gas-phase ion-pair formation e⁻ + MoCl5(SMe) → MoCl5⁻ + SMe⁺ (rearranged) + e⁻ by PBE0-D3(BJ)//ωB97X-D3(BJ) (remark: not checked against measurements) → 0 K thermochemical threshold energy 4.76 eV
bare Mo(110), band of the symmetric Mo-Si stretch of SiH bonded to three Mo (2 modes per cell) at the reacting site after the step Si2H6 → SiH3* + SiH3*, 1.1 nm² cell by r2SCAN+rVV10 (remark: not checked against measurements; the product may have lower forms) → IR intensity per cell with the field normal to the surface 5.9 km/mol
4H-SiC (P63mc), complex formed by an O dopant on a C site and a Ti dopant on a Si site, 4H polytype, charge +1, spin 1/2, on the hexagonal site of C and the quasi-cubic site of Si, about Cs symmetry, nucleus: Si with 4 C at 1.85 to 1.91 Å, 3.23 Å from the atom with the most spin, mean of 2 alike by HSE06 (remark: the isotropic part lacks core polarization) → ²⁹Si HFC A_xx (principal value of smallest magnitude) -11.3 MHz, ²⁹Si hyperfine parameter A_2 (principal values ordered by magnitude) -11.9 MHz, largest-magnitude principal component of A(²⁹Si) -13.7 MHz
monoclinic ZrO2, complex formed by a Hf dopant on a Zr site and a Mg dopant on a Zr site, charge 0, atom: Mg with 7 O at 2.03 to 2.35 Å, part of the defect by r2SCAN → ground-state Bader charge of Mg 1.71 e